Calculated properties

MACE-MPA-0 (machine-learned potential) predicts that a gold substitutional on silver in In<sub>2</sub>Cu<sub>2</sub>AgNi (P3m1, No. 156) (1/6 substitution) has a substitution energy of -0.32 eV.